amorphous SiO2 with a surface OH density of 4.1 nm⁻², band of the O-H stretch of hydrogen-bonded OH bonded to Si (the lower in wavenumber of 2 such; 2 modes per cell) at the reacting site after the step O-H* + Si(nPr)(OMe)3 → O-Si(OMe)3* + C3H8, 1.5 nm² per periodic cell by rev-vdW-DF2 (remark: one small patch, and a learned potential made the glass; the product may have lower forms) → mean length of the stretching bonds 0.995 Å